Formula	Symmetry	Case	Functional	Remark	Result
WMoSi4	C2/m, no. 12	biaxially strained by -1% in the (001) plane	PET-OMAD-S (machine-learned potential)	-	strain energy 4.220 meV per atom; mean in-plane normal stress in the tension-positive convention -5.026 GPa
HfPtSe4	P2/m	-3.6% biaxial strain in the (100) plane	PBE+D3(BJ)	-	strain energy 21.18 meV per atom; mean in-plane normal stress in the tension-positive convention -4.166 GPa
Ag3Cu3Sn2	Pm	+2% uniaxial strain along [100]	PET-OMAD-S (machine-learned potential)	-	strain energy 1.112 meV per atom; σ_uniaxial (tensile > 0) 1.097 GPa
In3GaTe4	P3m1	-1% biaxial strain in the (0001) plane	PBE+D3	-	strain energy 1.256 meV per atom; mean in-plane normal stress in the tension-positive convention -0.584 GPa
MgZn4O5	C2/m, no. 12	+0.75% uniaxial deformation along [001]	PET-OMAD-S (machine-learned potential)	-	strain energy 0.406 meV per atom; σ_uniaxial (tensile > 0) 1.829 GPa
Fe2CoNi5	Pmmm, no. 47	biaxially strained by -0.8% in the (100) plane	SevenNet-0 (machine-learned potential)	-	strain energy 0.730 meV per atom; mean in-plane normal stress in the tension-positive convention -1.272 GPa
nickel monoxide (NiO)	-	two-dimensional crystal, strained -1.5% along both in-plane axes	DFT-LDA	doubtful	strain energy 10.33 meV per atom; mean in-plane stress (σ_xx + σ_yy)/2 (negative in compression) -3.748 N/m
ZrNb3	Cmmm, no. 65	under biaxial strain of +2.4% in the (001) plane, other dimensions fixed	PET-OMat-S (machine-learned potential)	-	strain energy 18.80 meV per atom; mean in-plane normal stress in the tension-positive convention 6.193 GPa
Zn8S5Se3	P3m1, no. 156	biaxially strained by -1% in the (0001) plane	Stillinger-Weber (force field)	-	strain energy 1.738 meV per atom; mean in-plane normal stress in the tension-positive convention -1.354 GPa
R-niobia	C2/m, no. 12	uniaxial [010] strain of +1.5%, laterally clamped	GGA-PBE	-	strain energy 2.852 meV per atom; σ_uniaxial (tensile > 0) 4.162 GPa
HfZr2TiSi8	Cm, no. 8	under +4.5% shear between [001] and [010]	PET-MAD-S 1.6 (machine-learned potential)	-	strain energy 10.82 meV per atom; shear component of the stress tensor 4.838 GPa
HfTiGe2Si2	F222, no. 22	under biaxial strain of +2.4% in the (001) plane, other dimensions fixed	PET-OMAD-S (machine-learned potential)	-	strain energy 14.64 meV per atom; mean in-plane normal stress in the tension-positive convention 5.903 GPa
Ti8C5	R-3m, no. 166	biaxially strained by +1% in the (0001) plane	GFN1-xTB (tight binding)	-	strain energy 2.693 meV per atom; mean in-plane normal stress in the tension-positive convention 3.407 GPa
W4S5Se3	P3m1, no. 156	biaxially strained by -1% in the (0001) plane	PET-OMAD-S+D3(BJ) (machine-learned potential)	-	strain energy 3.320 meV per atom; mean in-plane normal stress in the tension-positive convention -3.117 GPa
NbTi3O8	C2/m, no. 12	biaxially strained by +0.75% in the (001) plane	PET-OMat-S (machine-learned potential)	-	strain energy 1.085 meV per atom; mean in-plane normal stress in the tension-positive convention 2.073 GPa
Sr2HfRuO6	C2/m, no. 12	under biaxial strain of +2% in the (001) plane, other dimensions fixed	MACE-MPA-0 (machine-learned potential)	-	strain energy 11.13 meV per atom; mean in-plane normal stress in the tension-positive convention 6.511 GPa
WC-type tungsten mononitride	-	uniaxial [1-100] strain of +3.6%, laterally clamped	PET-MAD-S 1.6 (machine-learned potential)	-	strain energy 20.28 meV per atom; σ_uniaxial (tensile > 0) 16.86 GPa
MgZnTe2	R3m	-1.5% uniaxial strain along [11-20], other dimensions held	MACE-MPA-0 (machine-learned potential)	-	strain energy 1.534 meV per atom; σ_uniaxial (tensile > 0) -1.029 GPa
Si3Ge2Sn	Imm2, no. 44	-2.4% uniaxial deformation along [100]	GFN1-xTB (tight binding)	-	strain energy 3.946 meV per atom; σ_uniaxial (tensile > 0) -2.179 GPa
Ba2ZrTiO6	P4/mmm, no. 123	biaxially strained by -0.75% in the (001) plane	GGA-PBE	-	strain energy 1.775 meV per atom; mean in-plane normal stress in the tension-positive convention -2.534 GPa
Mg3PAs	Cmme, no. 67	under biaxial strain of -3% in the (100) plane, other dimensions fixed	GGA-PBE	-	strain energy 18.70 meV per atom; mean in-plane normal stress in the tension-positive convention -4.650 GPa
Na2CoAlO4	C2/m	-2.4% uniaxial strain along [001]	GGA-PBEsol	-	strain energy 5.226 meV per atom; σ_uniaxial (tensile > 0) -7.185 GPa
CdZnO2	Cm, no. 8	biaxially strained by +0.75% in the (001) plane	CHGNet 0.3.0 (machine-learned potential)	-	strain energy 0.535 meV per atom; mean in-plane normal stress in the tension-positive convention 0.806 GPa
rock-salt ZrN	Fm-3m	+2.4% biaxial strain in the (001) plane, other dimensions held	PET-MAD-S 1.6 (machine-learned potential)	-	strain energy 22.54 meV per atom; mean in-plane normal stress in the tension-positive convention 11.79 GPa
Ga4Br7	R-3m, no. 166	biaxially strained by +0.75% in the (0001) plane	PET-MAD-S 1.6 (machine-learned potential)	-	strain energy 0.403 meV per atom; mean in-plane normal stress in the tension-positive convention 0.253 GPa
InGaP2	P3m1, no. 156	under +5.4% shear between [1-100] and [11-20]	GFN1-xTB (tight binding)	-	strain energy 7.260 meV per atom; shear component of the stress tensor 1.800 GPa
InF3	Pm-3m	-1% biaxial strain in the (110) plane	DFT-LDA	-	strain energy 1.692 meV per atom; mean in-plane normal stress in the tension-positive convention -1.578 GPa
PbBi	C2/m, no. 12	biaxially strained by -0.8% in the (001) plane	PET-OMAD-S (machine-learned potential)	doubtful: it relaxed to a cell whose proportions differ from the given one's by over 8%	strain energy 0.714 meV per atom; mean in-plane normal stress in the tension-positive convention -0.436 GPa
NiAuAg6In4	Cm, no. 8	biaxially strained by +2% in the (010) plane	PET-OMAD-S (machine-learned potential)	-	strain energy 4.951 meV per atom; mean in-plane normal stress in the tension-positive convention 2.155 GPa
cubic Mn3Ga	Fm-3m, no. 225	uniaxial [110] strain of +4.5%, laterally clamped	MACE-MPA-0 (machine-learned potential)	-	strain energy 19.35 meV per atom; σ_uniaxial (tensile > 0) 10.69 GPa
Ti3MoS8	P-6m2, no. 187	uniaxial [11-20] strain of +2.4%, laterally clamped	PBE+D3(BJ)	-	strain energy 4.913 meV per atom; σ_uniaxial (tensile > 0) 3.814 GPa
tetragonal barium titanium oxide	P4mm, no. 99	biaxially strained by +2% in the (110) plane	rigid-ion Morse (force field)	doubtful	strain energy 10.67 meV per atom; mean in-plane normal stress in the tension-positive convention 6.450 GPa